r2SCAN meta-GGA run on low-density amorphous structure of InGaZnO4 at 5.24 grams per cubic centimetre, O atom (of a hydroxyl; neighbours Zn at 2.03 Å (which has 4 O), Zn at 2.08 Å (4 O), Zn at 2.10 Å (4 O); H at 0.966 Å; 0.97 Å from the defect) at interstitial H (charge +1; as a hydroxyl; nearest metals Zn at 2.7 Å, Zn at 2.7 Å, Zn at 2.7 Å, Zn at 3.5 Å and In at 3.8 Å) (remark: not checked against measurements; a learned potential made the glass; without the cell's charged background, about 0.2 eV higher per unit of positive charge; with the core hole its sign may differ) finished: O 1s BE shift (initial state only) vs. mean O BE of the defect-free film = 1.05 eV, O 1s binding energy shift without final-state effects, relative to the same atom in the absence of the defect = 1.72 eV